Within PET-OMat-S (machine-learned potential), Co8Ag (I4/mmm) is found to have a ΔEf of 0.2 eV atom⁻¹.
Within HSE06, Pt2ZnSi2 (C2/m) is found to have a ΔEf of -0.6 eV atom⁻¹.
Within MS-B86bl, HfTi2PdNi3As4 (Pm) is found to have a ΔEf of -0.8 eV atom⁻¹.
Within AM05, Ti2V4MoWSi4 (Cm) (remark: doubtful: it includes the strain energy of another functional's geometry) is found to have a ΔEf of -0.3 eV atom⁻¹.
CsKNa2Mg4P4 (I4mm) was studied in WC (remark: doubtful: it includes the strain energy of another functional's geometry), where its ΔEf equals -0.7 eV atom⁻¹.
NbTaAl (P63/mmc) was studied in mBEEF, where its ΔEf equals -0.2 eV atom⁻¹.
Within HSE06, RbCuZnS2 (Cmme) is found to have a ΔEf of -0.9 eV atom⁻¹.
Within SevenNet-0 (machine-learned potential), Rb2NaTa3O9 (P-3m1) is found to have a ΔEf of -2.6 eV atom⁻¹.